{"compound": "Cd3ZnS2TeSe", "space_group": "Pm", "system": "2 + 2 superlattice", "method": "WC", "harmonic average of the effective mass of holes over crystal directions [m0]": 0.203}
{"compound": "gallium monosulfide (GaS)", "system": "2D sheet, two monolayers in the same orientation, sulfur above gallium", "method": "rev-vdW-DF2", "ionization energy [eV]": 6.13}
{"compound": "barium lead hafnium oxide (BaPbHf2O6)", "space_group": "#123", "method": "vdW-DF-cx", "remark": "doubtful", "CBM effective mass [m0]": 0.84}
{"compound": "gallium indium nitride (Ga2InN3)", "space_group": "#156", "method": "PBE", "cell volume per atom [Å3/atom]": 13.3}